Calculated properties

At the mBEEF level, Ta substituting for Ti (site 2 of 2) in Zr2Ti3VC6 in P4/mmm (1 in 12) (remark: doubtful: it includes the strain energy of another functional's geometry) shows an energy of substitution of 0.1 eV. At the r2SCAN+D4 level, a substitutional nitrogen impurity at the oxygen site in CaFO in C2/m, monoclinic (1-in-8 replacement) shows an energy of substitution of 3.1 eV. According to GGA-PBEsol, P substituting for Mo in scheelite-type BaMoO4 in I41/a (1 in 4) has an energy of substitution of 1.1 eV. At the r²SCAN level, a substitutional nickel impurity at the rhodium site in FeHf<sub>3</sub>Rh<sub>2</sub> in P4/mmm, tetragonal (1-in-8 replacement) (remark: doubtful) shows an energy of substitution of 1.1 eV. According to optPBE-vdW, a substitutional beryllium impurity at the germanium site in L12 GeNi<sub>3</sub> (1-in-8 replacement) (remark: doubtful: it includes the strain energy of another functional's geometry) has an energy of substitution of 0.5 eV. According to GGA-PBEsol, Pb substituting for Rh in ScZnRhO4 in Imma (1 in 4) has an energy of substitution of 0.7 eV. According to AM05, In substituting for Si in TiPdSi in Pnma (1 in 8) (remark: doubtful: it includes the strain energy of another functional's geometry) has an energy of substitution of 2.5 eV. At the rVV10 level, a substitutional germanium impurity at the selenium site (site 1 of 3) in hafnium triselenide in P2<sub>1</sub>/m, monoclinic (1-in-24 replacement) shows an energy of substitution of 1.3 eV.